formula	functional	remark	formation energy (against CH4(g) and H2(g)) [eV]
cyclo[C(CH2CH3)CH2CHCHCHCH] adsorbed on Ru(0001)	rev-vdW-DF2	this method missed its lab check	4.94